First-principles data

formula	symmetry	functional	result
Ta3Ti2C5	I4/mmm	PBEsol	density of states N(E) averaged over approximately E$_F$ ± 0.2 eV 0.304 states/eV per atom
Al1 N3 Y2	I4/mmm	PET-OMat-S (machine-learned potential)	bulk modulus K 142 GPa